Simulation summary

formula  symmetry  theory  result
Tl3AsSeS2  Cm, #8  PET-MAD-S 1.6 (machine-learned potential)  shear modulus (Hill average) 6.94 GPa; Young's modulus (Hill average) 18.42 GPa; highest zone-centre vibration of the computed cell 342.6 cm⁻¹; Poisson's ratio (Hill average) 0.327; longitudinal speed of sound in a polycrystal 1.980 km/s; transverse speed of sound in a polycrystal 1.004 km/s
Zn4Hg4S4TeSe3  P3m1  Stillinger-Weber (force field)  shear modulus (Hill average) 27.80 GPa; Young's modulus (Hill average) 73.61 GPa; elastic constant C11 110.2 GPa; elastic constant C12 52.59 GPa; elastic constant C13 47.13 GPa; elastic constant C33 112.5 GPa
Nb4C3N2  C2/m, #12  PET-OMAD-S (machine-learned potential)  shear modulus (Hill average) 157.6 GPa; Young's modulus (Hill average) 384.5 GPa; highest zone-centre vibration of the computed cell 724.7 cm⁻¹; energy of mixing from Nb4N5 and Nb4C5 in the I4/m structure 8.647 meV/atom
In3AlGa2N6  Cm, #8  GFN1-xTB (tight binding)  shear modulus (Hill average) 37.06 GPa; Young's modulus (Hill average) 97.30 GPa; highest zone-centre vibration of the computed cell 501.6 cm⁻¹; Poisson's ratio (Hill average) 0.313; Vickers hardness (empirical estimate) 5.596 GPa; longitudinal speed of sound in a polycrystal 4.945 km/s
Ta3Se3S  Cm, #8  MACE-MPA-0 (machine-learned potential)  shear modulus (Hill average) 56.92 GPa; Young's modulus (Hill average) 145.2 GPa; highest zone-centre vibration of the computed cell 252.5 cm⁻¹
In3AsP2  Cc, #9  GGA-PBEsol  shear modulus (Hill average) 30.34 GPa; Young's modulus (Hill average) 78.41 GPa; highest zone-centre vibration of the computed cell 326.1 cm⁻¹; Poisson's ratio (Hill average) 0.292; Vickers hardness (empirical estimate) 4.581 GPa; longitudinal speed of sound in a polycrystal 4.516 km/s
CaMg3H8  Immm, #71  PET-OMat-S (machine-learned potential)  shear modulus (Hill average) 20.50 GPa; Young's modulus (Hill average) 53.21 GPa; highest zone-centre vibration of the computed cell 1429 cm⁻¹; energy of mixing from MgH2 and CaH2 in the P42/mnm structure 12.66 meV/atom; Poisson's ratio (Hill average) 0.298; longitudinal speed of sound in a polycrystal 6.991 km/s
VFeSb  F-43m, #216  GGA-PBEsol  shear modulus (Hill average) 64.30 GPa; Young's modulus (Hill average) 172.2 GPa; elastic constant C11 311.1 GPa; elastic constant C12 112.5 GPa; elastic constant C44 47.73 GPa; Poisson's ratio (Hill average) 0.339